hydroxylated α-cristobalite SiO2(101) (single silanols, 4.9 OH/nm²), reaction Y-O-H* + AlMe3 → Y-O-AlMe2* + CH4 (next cycle's ligand exchange; following O-H* + YCp3 → O-Y(C5H5)2* + CpH and then O-Y(C5H5)2* + H2O → O-Y(C5H5)(OH)* + CpH and then O-Y(C5H5)(OH)* + H2O → O-Y(OH)2* + CpH; the grafted Y is bonded to three O and one OH of the surface), 1.63 nm² cell by HSE06-D3(BJ)//r²SCAN+rVV10 with a ωB97M-V cluster correction (remark: r2SCAN+rVV10 missed its lab check on barriers; a surface group had already gained or lost an atom, unlike in the equation; the starting fragment isn't quite the equation's) => activation energy Ea measured from the adsorbed state 1.37 eV, relative energy of the TS (separated reactants = 0) -0.73 eV, reverse activation energy relative to the adsorbed products 1.78 eV